DFT results

## Co3Mn (Pm-3m)
PBEsol results
remark: doubtful
V/N: 10.0 A^3/atom